compound; system; method; remark; oxygen-17 quadrupolar coupling C_Q [MHz]
amorphous InGaZnO4 quenched at 3 K/ps; "O atom (bonded to 1 In, 1 Ga and 1 Zn; 2.03 Å from the defect) at interstitial H (charge +1; as a hydroxyl; nearest metals Zn at 2.4 Å, Zn at 2.5 Å, In at 2.7 Å, Ga at 2.7 Å and Zn at 2.8 Å)"; HSE06 on r2SCAN geometries; "such values missed their lab check; a learned potential made the glass; includes a lasting rearrangement of the glass"; 5.46